DFT results

We ran r2SCAN+rVV10 on VGaZn2Li4S8 in C2, no. 5 and found that its magnetic moment is 0.0 Bohr magnetons per atom.
We ran r²SCAN on Sc2Ge3Te in Cmcm, no. 63 and found that its magnetic moment is 0.0 Bohr magnetons per atom.
When the Mn-Co compound MnCo2 in I4/mmm, no. 139 is calculated with r²SCAN, the magnetic moment is 2.4 Bohr magnetons per atom.
We ran r²SCAN on TaAlCaBaO6 in F-43m, no. 216 and found that its magnetic moment is 0.0 Bohr magnetons per atom.
When the Mn-Al-Bi compound Mn7Al2Bi6 in C2/m, no. 12 is calculated with r²SCAN, the magnetic moment is 1.7 Bohr magnetons per atom.
We ran r²SCAN on the V-Ru compound VRu3 in P-3m1, no. 164 (remark: the magnetic order is undecided) and found that its magnetic moment is 0.0 Bohr magnetons per atom.
When KNiO2 in I-42d is calculated with r2SCAN+U, the magnetic moment is 0.0 Bohr magnetons per atom.
When tantalum tungsten telluride (TaWTe) in P4/nmm, no. 129 is calculated with r2SCAN+rVV10, the magnetic moment is 0.0 Bohr magnetons per atom.
We ran r²SCAN on GeSi2N4 in Pm, no. 6 and found that its magnetic moment is 0.0 Bohr magnetons per atom.
When copper scandium sulfide (CuScS2) in P3m1, no. 156 is calculated with r2SCAN+rVV10, the magnetic moment is 0.0 Bohr magnetons per atom.
When Rh4Ru3La7NaSi5 in Imm2, no. 44 is calculated with r²SCAN, the magnetic moment is 0.0 Bohr magnetons per atom.
We ran r2SCAN+U on strontium calcium chromium fluoride (SrCaCrF7) in Pnma, no. 62 (remark: the magnetic order is undecided) and found that its magnetic moment is 0.3 Bohr magnetons per atom.